Computed values

Hg3Se2SnTe2 in Fmm2, orthorhombic, same cell size and shape as SnPb3Se2Te2
functional: r2SCAN meta-GGA
lowest zone-center optical phonon frequency (negative if imaginary): -57.20 1/cm

In2PSb in Cm, monoclinic
functional: PET-OMAD-S (machine-learned potential)
lowest zone-center optical phonon frequency (negative if imaginary): 33.18 1/cm

AuCl2Cs4H in P2/m, monoclinic
functional: r2SCAN meta-GGA
lowest zone-center optical phonon frequency (negative if imaginary): 22.81 1/cm

Cu2InSn4 in R-3m, rhombohedral, -2% isotropic strain within the (11-20) plane
functional: r2SCAN meta-GGA
lowest zone-center optical phonon frequency (negative if imaginary): 53.99 1/cm

N2OS3 in Cc, monoclinic
functional: r²SCAN+D3(BJ)
lowest zone-center optical phonon frequency (negative if imaginary): 58.55 1/cm

AlIn2Sb3 in Cm, monoclinic
functional: HSE12s
lowest zone-center optical phonon frequency (negative if imaginary): 41.88 1/cm

Al2B2GaSb5 in R3m, rhombohedral
functional: DFT (PBEsol)
lowest zone-center optical phonon frequency (negative if imaginary): 35.92 1/cm
Tr(κ_L)/3 at 300 K: 15.23 W/(m·K)
κ_lat ⊥ c at 300 K: 18.20 W/(m·K)
isotopically pure lattice thermal conductivity κ_pure at 300 K, averaged over x, y and z: 15.74 W/(m·K)

Al2Lu6O in Fm-3m, cubic
functional: SevenNet-0 (machine-learned potential)
lowest zone-center optical phonon frequency (negative if imaginary): -212.9 1/cm